Calculations on AlVO4 [No. 63] with DFT-r2SCAN (remark: the crystal is unstable) yield an energy released on reaction with ice of 0.22 eV per molecule.
With DFT-r2SCAN, we obtain for anatase-type ZrO2 an energy released on reaction with ice of 0.00 eV per molecule.
Calculations on CaTiO3 [No. 148] with a search for the first reaction (r2SCAN), in part estimated by learned potentials (remark: the crystal is unstable) yield an energy released on reaction with ice of 0.04 eV per molecule.